Crystal	Symmetry	Case	Functional	Result	observed
wurtzite aluminum monophosphide(101̄0) surface	P6₃mc, no. 186	film thickness 13.4 Å	PBEsol	theoretical electronic band gap 1.65 eV	bulk AlP (zincblende, F-43m): band gap = 2.45 eV (298 K, indirect)
sodium iron cobalt fluoride (Na₂FeCoF₆)	C2/m, no. 12	neutral vacancy on the sodium sublattice, 30-atom supercell	LDA	average nearest-neighbor outward relaxation at the defect site 0.110 Å; maximum change in position of a host atom 0.208 Å	-
germanium triphosphide(101̄1) surface	R3̄m, no. 166	film thickness 5.1 Å	PBEsol	average nearest-neighbour interatomic distance 2.268 Å; geometric slab thickness excluding atomic radii 2.826 Å; minimum distance between any two atoms 2.206 Å	-
germanium(II) telluride	Cm, no. 8	neutral vacancy on the tellurium sublattice, -1.6% biaxial (101̄0) strain, 32-atom supercell, Ge-rich conditions	MACE-MPA-0 (machine-learned potential)	formation energy E_f 1.73 eV	-